HSE06 on r²SCAN geometries run on glassy InGaZnO4, O atom (bonded to 2 Ga and 2 Zn; 2.44 Å from the defect) at an O vacancy (charge 0; the missing O was bonded to 1 In, 1 Ga and 2 Zn; nearest metals Ga at 1.8 Å, In at 2.3 Å, Zn at 2.5 Å, Zn at 2.5 Å and Zn at 3.2 Å) (remark: such values missed their lab check; a learned potential made the glass) finished: quadrupole coupling C_Q of ¹⁷O = 3.13 MHz
ωB97M-V//ωB97X-D3(BJ) run on SiH⁻ formation by electron attachment to gas-phase SiHF with loss of a neutral fluorine atom (remark: not checked against measurements) finished: thermochemical threshold energy at 0 K = 5.09 eV
ωB97M-V/SMD//B3LYP-D4 run on Si–O bond-breaking reaction in the etching of SiGe oxide by aqueous HF with H3O⁺, modeled by the SiF3-OGe(OH)3 cluster, associative route in 1 M pre-associated etchant with 3 extra explicit solvent waters (remark: this method missed its lab check; in ωB97M-V/SMD it lies below a neighboring minimum, so is no barrier from that side) finished: Gibbs energy of the third transition state relative to the separated reactants (H transfer, 25 °C) = 15.4 kJ/mol
r²SCAN+rVV10 run on Si(111) with a monolayer of H (one on each outermost Si atom), etch step (*Si)GeH2(OH) + HCl(g) → *SiH + GeH2Cl(OH)(g) (HCl breaking the last Ge-Si back bond), in-plane cell area of 1.15 nm² (remark: this method missed its lab check on barriers) finished: activation barrier (from the adsorbed state) = 1.71 eV, transition-state energy (relative to the separated reactants) = 1.28 eV, reverse barrier (from the adsorbed products) = 1.87 eV